O-site N in monoclinic hafnium oxide (O site in a shell of 3 Hf, mean radius 2.08 Å, charge states +2 and +1 with net moments of 1 μB and 0 μB respectively, the +1 state being metastable) was studied in r²SCAN (remark: it has rearranged away from the named sites; one charge is never the lowest (negative U); such barriers missed their lab check, and real ones can be far lower), where its ΔE$_{b}$ for electron capture, q = +2 (classical, from potential energy curves along the configuration coordinate) equals 1.91 eV.
A Ga atom (neighbours O at 1.81, 1.84, 1.85 and 1.87 Å; nearest metal Zn at 3.07 Å; 2.66 Å from the defect) at interstitial H (charge 0; as H on metal; nearest metals Ga at 1.7 Å, Ga at 2.7 Å, In at 2.9 Å, Ga at 3.0 Å and Ga at 3.1 Å) in a-In–Ga–Zn–O with cation ratio In:Ga:Zn = 1:2:1 was studied in HSE06 on r²SCAN geometries (remark: a learned potential made the glass; this form is never the stable one in HSE06), where its l = 0 component of the spin population in the atom's PAW augmentation sphere equals -0.002 electrons, its l = 1 projected spin population in the atom's PAW augmentation sphere equals -0.003 electrons and its net spin of d character in the atom's projector augmented-wave sphere equals 0.000 electrons.
SOCl2 adsorbed on amorphous SiO2 with 4.1 OH per nm² (coverage 0.69 per nm², intact) was studied in r²SCAN+rVV10 (remark: one small patch, and a learned potential made the glass; the surface is metastable, as it has a lower form), where its deformation energy of the surface equals 0.05 eV, its E$_{def}$(adsorbate) equals 0.01 eV, its adsorbate-surface interaction energy relative to the deformed fragments equals -0.76 eV, its adsorption energy contribution from nonlocal vdW correlation equals -0.32 eV, its ΔE$_{ZPE}$ on adsorption equals 0.02 eV and its top harmonic vibrational wavenumber of the adsorbate equals 1211 cm⁻¹.
The reaction HfCl4 → HfCl3* + Cl* at a full inhibitor layer of acetic acid (bound by AcOH + OH* → C2H3O2* + H2O; 5.7 per nm²), less one molecule per cell, on wurtzite-structure (B4) CoO(0001) with 5.7 bridging OH per nm², standing in for the native oxide of cobalt (1.40 nm² supercell, gas pressure 10 Pa) was studied in transition-state theory on HSE06-D3(BJ)//r²SCAN+rVV10 (remark: not checked against measurements; from a constrained structure, not a true saddle; with estimated vibrations), where its log10 of the surface reaction rate constant relative to the adsorbed state, k in s⁻¹, T = 250 °C equals 9.9.
Within r²SCAN, V_O near the a-SiO$_{2}$/a-InGaZnO$_{4}$ interface (0.8 Å into the amorphous InGaZnO4 from interface 1, total charge +2, reaction: among the atoms of H in the O vacancy + H on a nearby anion, a step that breaks In-O, Zn-O, Zn-O, O-H and Si-H and forms Ga-O, In-O, Zn-O, O-H and Si-H) (remark: one path at one site in one model; the reactants have a lower arrangement; not checked against measurements) is found to have a ΔE = E$_{final}$ − E$_{initial}$ of -0.61 eV.
Within RPBE//rev-vdW-DF2, the reaction CH3CHC(O)CHCHCHCH* + O* → CH2CHC(O)CHCHCHCH* + OH* on Ni(111) (remark: close to its periodic image, so may depend on the cell's size) is found to have an E$_{TS}$ − E$_{IS}$, with the reactants adsorbed separately as the initial state of 1.17 eV.
the gas-phase reaction SiCl3(OSiH3) → SiCl2(OSiH3) + Cl was studied in a collision-limit estimate on PBE0-D3(BJ) (remark: not checked against measurements), where its upper bound on log10(k∞/s⁻¹) at 200 °C equals -32.8, its upper bound on log10(k∞/s⁻¹) at 300 °C equals -24.1 and its upper bound on log10(k∞/s⁻¹) at 400 °C equals -17.9.
co-substituted orthorhombic HfO$_{2}$ (space group Pbcn, No. 60) with 3.12% Y occupancy of the cation sites and 1.56% F occupancy of the anion sites (0 GPa, Hf$_{31}$YO$_{63}$F quasirandom supercell, single configuration) was studied in PBEsol (remark: not checked against measurements), where its min(a$_{pc}$, b$_{pc}$, c$_{pc}$) equals 4.918 angstrom, its b$_{pc}$ (a$_{pc}$ ≤ b$_{pc}$ ≤ c$_{pc}$) equals 5.210 angstrom and its longest pseudocubic lattice parameter equals 5.716 angstrom.
Within LDA on r²SCAN geometries, the γ-line for a rigid shift of 1/2[1-11] on the (110) plane of rhodium aluminide (No. 221) (stretched by 3% perpendicular to the plane, with the work term for that constant stress included) (remark: not checked against measurements; the energy rises all the way to the end) is found to have an unstable stacking fault energy γ$_{usf}$ with relaxation only normal to the slip plane of 987 mJ/m².
Hf$_{0.5}$Zr$_{0.5}$O$_{2}$:(Gd,Ta) in the polar Pca2₁ phase, on 12.5% and 12.5% of cation sites respectively (0 GPa, Hf$_{12}$Zr$_{12}$Gd$_{4}$Ta$_{4}$O$_{64}$ quasirandom supercell, single configuration) was studied in r²SCAN+rVV10, where its average low-frequency dielectric constant at constant strain equals 24.7, its static relative permittivity ε$_{r}$ along the long axis a at constant strain equals 21.3, its clamped static relative permittivity along b equals 27.0 and its static dielectric tensor component ε$_{33}$ at fixed strain, with 3 along the polar axis c equals 26.0.
Within r²SCAN+rVV10, free-standing wz-AlN(0001) (bulk space group P6_3mc, thickness of 6 cation layers) (2×2 in-plane supercell, A = 33 Å², 2 OH⁻ added to the positive termination and an equal number of H⁺ to the negative one) (remark: not checked against measurements) is found to have a percentage change from bulk in the separation of cation layers 1 and 2 (labelled from the positively polarised face) of 2.7 %, a percentage change from bulk in the separation of cation layers 2 and 3 (labelled from the positively polarised face) of -2.1 %, a percentage change from bulk in the separation of cation layers 3 and 4 (labelled from the positively polarised face) of -1.7 %, a percentage change from bulk in the separation of cation layers 4 and 5 (labelled from the positively polarised face) of -1.6 % and a percentage change from bulk in the separation of cation layers 5 and 6 (labelled from the positively polarised face) of -2.1 %.
Within rev-vdW-DF2, the transition-state structure for N diffusing into NiSi(111) (Ni/Si termination) (axes b < a < c, the most weakly bound atom of an adsorbed layer of 5.2 N atoms/nm² (4 per cell), with the others left on the surface, between its most stable site up to 2.15 Å deep and that 2.15 to 4.3 Å deep) (remark: the layer reconstructs the surface, and other reconstructions may be lower) is found to have a N local-mode frequency, lower of two normal to the migration path, host frozen of 486 cm⁻¹ and a vibrational wavenumber of N in the frozen host (upper of two modes normal to the path) of 724 cm⁻¹.
Within r²SCAN, an O atom (bonded to 1 In, 1 Ga and 1 Zn at 1.82 to 2.08 Å) (the lower in coupling of 2 such) in a-In–Ga–Zn–O with cation ratio In:Ga:Zn = 2:1:1 (pristine structure from quench run 2) (remark: such values missed their lab check; a learned potential made the glass; the sign means little, as η is near 1) is found to have an electric quadrupole coupling constant C_Q of the O-17 nucleus of -5.11 MHz and a η (EFG) of 0.97.
the gas-phase reaction Mn(allyl)2 → Mn(allyl) + allyl was studied in a collision-limit estimate on r²SCAN-D4//PBE0-D3(BJ) (remark: not checked against measurements; a ground state's spin is unsure), where its upper bound on log10(k∞/s⁻¹) at 200 °C equals -4.7, its upper bound on log10(k∞/s⁻¹) at 300 °C equals -0.4 and its upper bound on log10(k∞/s⁻¹) at 400 °C equals 2.6.
Within HISS, P on Al's site in alpha-Al2O3 (R-3c) (net spin 1 μB at charge -3 and 0 μB at charge -4) (remark: one charge is never the lowest (negative U); an unsure charge correction; this method missed its lab check) is found to have a (3-/4-) transition level above the valence band of 7.76 eV and a (3-/4-) transition level below the conduction band of 1.69 eV.
a single Au atom adsorbed on monolayer 1T-HfS$_{2}$ (unreacted with the surface) was studied in r²SCAN+rVV10 (remark: this method missed its lab check; rests on an intact structure that is metastable against reacting with the surface), where its adatom adsorption energy vs. free atom, sign chosen so that positive means bound equals 1.24 eV.
Within ωB97M-V//ωB97X-D3(BJ), gaseous HfPhCl3 (name: trichloro(phenyl)hafnium) (remark: not checked against measurements) is found to have an IP_vert of 9.41 eV, an adiabatic ionization energy of 8.99 eV, a vertical first electron affinity of 0.69 eV, an EA_adiab of 0.98 eV and a negative-ion vertical detachment energy of 1.83 eV.
Within rev-vdW-DF2, CH$_{2}$NH* ⟶ CH$_{2}$N* + H* at the Si-terminated (011) facet of IrSi (lattice constants b < a < c) is found to have a N–H distance in the transition state, breaking bond of 1.39 angstrom, a magnitude of the TS imaginary frequency with the slab atoms held fixed of 1175 cm⁻¹, a Q$_{ads}$^TS (Bader, net) of -0.47 e and a change in forward activation energy on including zero-point energy of -0.21 eV.
Within r²SCAN + SOC + Boltzmann transport with a constant mean free path, NbNiAs (No. 62) (r2SCAN-optimized geometry with lattice parameters b < a < c) (remark: the same calculation in r2SCAN missed its lab check) is found to have a normal Hall coefficient at 295 K (low field along a, negative for n-type conduction) of 28.1 ×10⁻¹⁰ m³/C, an initial slope dρ_H/dB of the ordinary Hall resistivity for B ∥ b at 295 K (negative if electron-like) of 35.5 ×10⁻¹⁰ m³/C, a low-field ordinary Hall coefficient R$_{H}$ at 295 K for B ∥ c of -12.8 ×10⁻¹⁰ m³/C and an orientation-averaged normal Hall coefficient at 295 K (low field, negative for n-type conduction) of 17.0 ×10⁻¹⁰ m³/C.
gaseous WO2F (name: fluorodioxotungsten) was studied in ωB97M-V without VV10//ωB97X-D3(BJ) (remark: not checked against measurements), where its static isotropic electronic polarizability α$_{iso}$ equals 6.41 Å3.
An N atom (in C6H18N3Ti; bonded to 2 C and Ti; one of 2 alike) of the adsorbed product of the step Ti(NMe2)4 → Ti(NMe2)3* + NMe2* on Mo(110) with one threefold-site O atom per two top-layer Mo atoms (2×1 periodicity) (coverage 0.89 × 10¹⁴ cm⁻²) was studied in r²SCAN ΔSCF on r²SCAN+rVV10 geometries (remark: not checked against measurements; the product may have lower forms), where its XPS chemical shift of N 1s relative to nitrogen bonded to 2 C and Ti in gaseous tetrakis(dimethylamido)titanium, corrected by adding the adsorbate-free substrate's work function equals 0.08 eV, its initial-state part of the N 1s shift (relative to N bonded to 2 C and Ti in gaseous Ti(NMe2)4, after adding the adsorbate-free surface's work function) equals 1.82 eV and its final-state (screening) part of the N 1s shift (relative to N bonded to 2 C and Ti in gaseous Ti(NMe2)4, after adding the adsorbate-free surface's work function) equals -1.74 eV.
Within transition-state theory on r²SCAN+rVV10, the etch step (*Ge)2(*GeF)SiF + HF(g) → (*Ge)(*GeF)SiF2 + *GeH (HF breaking the Si-Ge back bond) on Si$_{0.5}$Ge$_{0.5}$(100)-2×1 with one F saturating the dangling bond of each dimer atom (Si site with initial bond lengths Si-F 1.59 Å and Si-Ge 2.38, 2.38, 2.46 Å, breaking the 2.38 Å bond, 1.22 nm² cell) (remark: this method missed its lab check on barriers; one random arrangement of the alloy) is found to have a log10 of the forward rate per vacant site (s⁻¹) from the gas at a reactant partial pressure of 1 Torr and 25 °C of -12.5, a log10 of the forward rate per vacant site (s⁻¹) from the gas at a reactant partial pressure of 1 Torr and 250 °C of -6.0, a log10 of the forward rate per vacant site (s⁻¹) from the gas at a reactant partial pressure of 1 Torr and 600 °C of -2.4, a log₁₀[k(25 °C)/s⁻¹] for reaction from the adsorbed complex of -11.9, a log₁₀[k(250 °C)/s⁻¹] for reaction from the adsorbed complex of -1.4 and a log₁₀[k(600 °C)/s⁻¹] for reaction from the adsorbed complex of 4.2.
Within CCSD(T)//ωB97X-D3(BJ), the gas-phase ion-pair formation e⁻ + AlCl2(SMe) → AlCl2⁺ + SMe⁻ + e⁻ (remark: not checked against measurements) is found to have a 0 K thermochemical threshold energy of 9.83 eV.
A Ga atom (bonded to 4 O; 3.48 Å from the defect) at interstitial H (charge +1; as a hydroxyl; nearest metals Zn at 2.4 Å, Zn at 2.5 Å, In at 2.7 Å, Ga at 3.5 Å and In at 3.6 Å) in a-InGaZnO$_{4}$ (low density, 5.24 g/cc) was studied in HSE06 on r²SCAN geometries (remark: such values missed their lab check; a learned potential made the glass), where its ⁷¹Ga quadrupolar coupling constant C_Q equals 22.4 MHz.
the anatase polymorph of TiO$_{2}$ with 4 Ga and 4 Ta incorporated substitutionally at Ti sites for every 8 formula units (lowest in energy of the arrangements tried, relaxed to σ$_{ij}$ = 0, P2/c space group, indexed on the ideal anatase cell with a ≤ b) was studied in r²SCAN+rVV10 (remark: this method missed its lab check), where its a-axis soft-mode frequency equals 276 cm⁻¹, its b-axis soft-mode frequency equals 276 cm⁻¹, its soft-mode frequency along the c axis equals 276 cm⁻¹, its Δε$_{soft}$/ε$_{ion}$ along a equals 0.25, its fractional soft-mode contribution to ε$_{ion}$ along b equals 0.25 and its proportion of the ionic dielectric response along c arising from the soft phonon equals 0.10.
A surface Ru atom (bonded to H and 9 Ru, and to C of the adsorbate; 1.2 Å below the adsorbate-free surface's top heavy atom) beside reacted AlMe3 (split into C2H6Al (on O and Ru) and CH3 (on Ru)) on Ru(0001), with a quarter layer of O in hcp hollows (2×2) (coverage 0.99 per nm²) was studied in r²SCAN ΔSCF on r²SCAN+rVV10 geometries (remark: its lab check passed, but had no case like this; other products may be lower), where its Ru 3d5/2 core-level binding energy relative to E$_{F}$ (calibrated against one experimental peak) equals 279.64 eV, its Ru 3d5/2 chemical shift referenced to the substrate's own Ru 3d5/2 line equals -0.35 eV, its Ru 3d5/2 BE shift from the substrate line (initial-state part only) equals -0.32 eV and its final-state (screening) contribution to the Ru 3d5/2 binding energy shift from the substrate line equals -0.03 eV.
the gas-phase dissociative ionization e⁻ + AlH(CF3) → Al(CF3) + H⁺ + 2 e⁻ was studied in PBE0-D3(BJ)//ωB97X-D3(BJ) (remark: not checked against measurements), where its 0 K thermochemical threshold energy equals 15.56 eV.
Within HSE06 + Boltzmann transport with a constant relaxation time, Zr2Cd (I4/mmm) (r2SCAN structure) (remark: the same calculation in r2SCAN missed its lab check on Hall coefficients for a constant mean free path; a component's sign depends on the scattering that is assumed) is found to have a normal Hall coefficient at 295 K (low field along a, negative for n-type conduction) of 8.62 ×10⁻¹⁰ m³/C, a low-field ordinary Hall coefficient R$_{H}$ at 295 K for B ∥ c of -1.34 ×10⁻¹⁰ m³/C and an orientation-averaged normal Hall coefficient at 295 K (low field, negative for n-type conduction) of 5.30 ×10⁻¹⁰ m³/C.
Within r²SCAN+rVV10, a free-standing (110) film of 2 cation layers cut from tetragonal (P42/nmc) Hf0.5Zr0.5O2 (indexed on a 3.6 × 3.6 × 5.2 Å cell, Hf and Zr in alternate planes, with 2 × (O replaced by 2 F) on each face per 26 Å² cell) (remark: not checked against measurements) is found to have an E(parent bulk) − E(monoclinic P21/c bulk) of 94.9 meV per cation.
Within r²SCAN, V_O near the a-HfO$_{2}$/a-In$_{2}$O$_{3}$ interface (1.3 Å into the amorphous In2O3 from interface 1, total charge +1, reaction: H in the O vacancy → the vacancy + H on a nearby anion) (remark: one path at one site in one model; not checked against measurements) is found to have a ΔE‡ (forward) of 1.41 eV.
The reaction Si-N + H2O → Si-OH + H-N of one molecule with one Si-N bond in amorphous Si2N2O (mean over 3 typical bonds) was studied in r²SCAN+rVV10 (remark: barely checked against measurements; a learned potential made the glass; probably about 0.2 eV too low, to judge by coupled cluster on molecules; at some sites the attacked bond doesn't fully break; at some sites it includes the molecule's move from another atom, where it may react more easily), where its reaction barrier measured from the molecule's most stable state beside the bond equals 2.37 eV.
PdCu$_{4}$ (No. 84) (geometry optimized at the r²SCAN level) was studied in r²SCAN + SOC + Boltzmann transport with a constant relaxation time (remark: the same calculation in r2SCAN missed its lab check on Hall coefficients for a constant mean free path), where its normal Hall coefficient at 295 K (low field along a, negative for n-type conduction) equals -1.13 ×10⁻¹⁰ m³/C, its low-field ordinary Hall coefficient R$_{H}$ at 295 K for B ∥ c equals 0.464 ×10⁻¹⁰ m³/C and its orientation-averaged normal Hall coefficient at 295 K (low field, negative for n-type conduction) equals -0.598 ×10⁻¹⁰ m³/C.